First-principles data

Within DD-r²SCAN, Mg on In's site next to Sn on In's site in bixbyite In2O3 (space group Ia-3) (in its lowest form at each charge) (remark: the supercell may bias an open shell's anisotropy; not checked against measurements) is found to have a slope of the formation energy with tensile biaxial strain in the (001) plane (charge +1, Fermi level at the valence band top, minimum over orientations) of 43 meV/%, a slope of the formation energy with tensile biaxial strain in the (001) plane (charge +1, Fermi level at the valence band top, maximum over orientations) of 97 meV/%, a slope of the formation energy with tensile strain under uniaxial stress along [110] (charge +1, Fermi level at the valence band top, minimum over orientations) of -4 meV/% and a slope of the formation energy with tensile strain under uniaxial stress along [110] (charge +1, Fermi level at the valence band top, maximum over orientations) of 55 meV/%.

A complex of Al substituting for Ge and Al substituting for Ge in rutile germanium dioxide (space group P4₂/mnm) (most favourable atomic arrangement for each defect charge) was studied in HSE06 hybrid DFT (remark: the supercell may bias an open shell's anisotropy; not checked against measurements), where its slope of the formation energy with tensile biaxial strain in the (001) plane (charge 0) equals -19 meV/% and its slope of the formation energy with tensile strain under uniaxial stress along [100] (charge 0) equals -5 meV/%.

A complex of a La-site vacancy and F substituting for O in rhombohedral perovskite lanthanum aluminate (most favourable atomic arrangement for each defect charge) was studied in DD-r²SCAN (remark: rough, as the host's stress is far from linear; the supercell may bias an open shell's anisotropy; not checked against measurements), where its slope of the formation energy with tensile biaxial strain in the (001) plane (charge -1, Fermi level at the valence band top) equals 21 meV/%, its slope of the formation energy with tensile strain under uniaxial stress along [100] (charge -1, Fermi level at the valence band top, minimum over orientations) equals -31 meV/% and its slope of the formation energy with tensile strain under uniaxial stress along [100] (charge -1, Fermi level at the valence band top, maximum over orientations) equals 45 meV/%.

A complex of Si substituting for Al and C substituting for O in corundum (alumina) (most favourable atomic arrangement for each defect charge) was studied in HSE06 hybrid DFT (remark: the supercell may bias an open shell's anisotropy; not checked against measurements), where its slope of the formation energy with tensile biaxial strain in the (001) plane (charge 0) equals -78 meV/%, its slope of the formation energy with tensile strain under uniaxial stress along [100] (charge 0, minimum over orientations) equals -40 meV/% and its slope of the formation energy with tensile strain under uniaxial stress along [100] (charge 0, maximum over orientations) equals -21 meV/%.

Within DD-r²SCAN, a complex of Sn substituting for Si and S substituting for O in quartz (silica) (space group P3₂21) (most favourable atomic arrangement for each defect charge) (remark: the supercell may bias an open shell's anisotropy; not checked against measurements) is found to have a slope of the formation energy with tensile biaxial strain in the (001) plane (charge +1, Fermi level at the valence band top) of -98 meV/%, a slope of the formation energy with tensile strain under uniaxial stress along [100] (charge +1, Fermi level at the valence band top, minimum over orientations) of -89 meV/% and a slope of the formation energy with tensile strain under uniaxial stress along [100] (charge +1, Fermi level at the valence band top, maximum over orientations) of 25 meV/%.

Within HSE06 hybrid DFT, a complex of Ta substituting for Hf and La substituting for Hf in o-hafnium oxide (space group Pca2₁) (most favourable atomic arrangement for each defect charge) (remark: the supercell may bias an open shell's anisotropy; not checked against measurements) is found to have a slope of the formation energy with tensile biaxial strain in the (001) plane (charge -3, Fermi level at the valence band top) of -205 meV/% and a slope of the formation energy with tensile strain under uniaxial stress along [100] (charge -3, Fermi level at the valence band top) of -26 meV/%.

Within r2SCAN meta-GGA, a complex of a H interstitial defect and Fe substituting for Ga in beta-gallium oxide (most favourable atomic arrangement for each defect charge) (remark: the pair may not be bound; the supercell may bias an open shell's anisotropy; not checked against measurements) is found to have a slope of the formation energy with tensile biaxial strain in the (001) plane (charge +2, Fermi level at the valence band top) of -8 meV/% and a slope of the formation energy with tensile strain under uniaxial stress along [100] (charge +2, Fermi level at the valence band top) of -25 meV/%.

A complex of Y substituting for Hf and W substituting for Hf in HZO (space group Pc) (chemically ordered alloy, most stable configuration at every charge state) was studied in r2SCAN meta-GGA (remark: the supercell may bias an open shell's anisotropy; not checked against measurements), where its slope of the formation energy with tensile biaxial strain in the (001) plane (charge -1, Fermi level at the valence band top) equals -82 meV/% and its slope of the formation energy with tensile strain under uniaxial stress along [100] (charge -1, Fermi level at the valence band top) equals 5 meV/%.

Vanadium substituting for Y in C-type yttrium oxide (most favourable atomic arrangement for each defect charge) was studied in DD-r²SCAN (remark: the supercell may bias an open shell's anisotropy; not checked against measurements), where its slope of the formation energy with tensile biaxial strain in the (001) plane (charge +1, Fermi level at the valence band top, minimum over orientations) equals 123 meV/%, its slope of the formation energy with tensile biaxial strain in the (001) plane (charge +1, Fermi level at the valence band top, maximum over orientations) equals 161 meV/%, its slope of the formation energy with tensile strain under uniaxial stress along [110] (charge +1, Fermi level at the valence band top, minimum over orientations) equals 46 meV/% and its slope of the formation energy with tensile strain under uniaxial stress along [110] (charge +1, Fermi level at the valence band top, maximum over orientations) equals 65 meV/%.

A complex of Y substituting for La and Hf substituting for La in A-type lanthanum oxide (most favourable atomic arrangement for each defect charge) was studied in HSE06 hybrid DFT (remark: the supercell may bias an open shell's anisotropy; not checked against measurements), where its slope of the formation energy with tensile biaxial strain in the (001) plane (charge 0) equals 170 meV/%, its slope of the formation energy with tensile strain under uniaxial stress along [100] (charge 0, minimum over orientations) equals -7 meV/% and its slope of the formation energy with tensile strain under uniaxial stress along [100] (charge 0, maximum over orientations) equals 51 meV/%.